Simulation summary

*H<sub>2</sub>O + *O → 2 *OH over CoAl(110) (Al/Co-terminated) | rev-vdW-DF2 (remark: this method missed its lab check; a lower minimum lies just before the saddle; the top lies below the separated reactants or products) | reaction barrier referenced to the separately adsorbed reactants: -0.09 eV
(100) silicon with a 2×1 dimer reconstruction and every dimer atom singly H-terminated, etch step (*O)(*Si)(*SiH)SiF + HF(g) → (*Si)(*SiH)SiF2···*OH (HF adding across the Si-O back bond; O inserted in one of its back bonds), simulation cell of 1.18 nm² | transition-state theory on HSE06-D3(BJ)//r2SCAN+rVV10 with a CCSD(T) cluster correction (remark: r2SCAN+rVV10 missed its lab check on barriers) | decadic logarithm of the barrier-crossing frequency per vacant site in s⁻¹ from the gas at 1 Torr and 25 °C: -13.8 | decadic logarithm of the barrier-crossing frequency per vacant site in s⁻¹ from the gas at 1 Torr and 250 °C: -6.7 | decadic logarithm of the barrier-crossing frequency per vacant site in s⁻¹ from the gas at 1 Torr and 600 °C: -2.9 | log10 of the elementary-step rate constant in s⁻¹ from the adsorbed state at T = 25 °C: -9.4 | log10 of the elementary-step rate constant in s⁻¹ from the adsorbed state at T = 250 °C: -0.3 | log10 of the elementary-step rate constant in s⁻¹ from the adsorbed state at T = 600 °C: 4.6